CrAu<sub>5</sub> (Cmmm, orthorhombic), -2.4% uniaxial deformation along [010] by DFT-PBEsol => atomic volume 17 Å^3/atom
Hf3ZrO8 (Cm) by DFT-r2SCAN => formation energy from the elements -3.8 eV per atom
sodium zinc arsenate (I-4, tetragonal) by DFT-HSE06 => calculated energy gap 4.9 eV
MgRu<sub>2</sub>P (Cmcm, orthorhombic) by DFT-r2SCAN => atomic volume 14 Å^3/atom